Sc2ZrIn, (100) film, about 13 Å thick ({110} on the underlying tetragonal axes), with Li for the outermost Sc; HSE06; work function 3.2 eV
PtAu3 (P-6m2), (11-20) surface, 8.4 Å film; HSE06; work function 4.9 eV
(001) Sc4AsSe4 surface (I4/m), thickness t = 8.1 Å; r2SCAN; work function 3.7 eV
(100) PrRh2Si2 surface (I4/mmm), thickness t = 6.1 Å; PBEsol+U+SOC; work function 4.0 eV
(10-10) La3ZnAl3Si2 surface (P-62m), thickness t = 6.2 Å; HSE06; work function 2.5 eV
(11-20) Ba2Ga3Si surface (P-6m2), thickness t = 6.5 Å; GAM; work function 3.0 eV
(110) TiAgAl2 surface (P4mm), thickness t = 6.3 Å; r2SCAN; work function 4.2 eV
(11-20) Ta2CN surface (P-6m2), thickness t = 6.0 Å; PBEsol; work function 4.4 eV
(101) Ti5GaSb2 surface (I4/mcm), thickness t = 6.9 Å; r2SCAN; work function 3.8 eV
(010) Ba2Cu2BiS5 surface (C2/m), thickness t = 6.0 Å; r2SCAN; work function 4.1 eV
(010) Sc3TaNb2C6 surface (C2/m), thickness t = 14.3 Å; r2SCAN+SOC; work function 3.7 eV
(100) Zr3TaN2 surface (Cmcm), thickness t = 11.4 Å; r2SCAN+D3(BJ)-ATM; work function 3.3 eV
(10-11) Co5Te6 surface (R-3), thickness t = 10.8 Å; PBEsol; work function 4.6 eV
(10-10) Mg2RuGa surface (P63/mmc), thickness t = 14.9 Å; PBEsol; work function 3.7 eV
MgScHf, film with its surfaces parallel to the (100) planes, ~8 Å thick, outermost Mg replaced by Zn; PBEsol; work function 3.5 eV
(001) Cs2VF4 surface (I4/mmm), thickness t = 21.9 Å; PBEsol (remark: not the ground state); work function 1.3 eV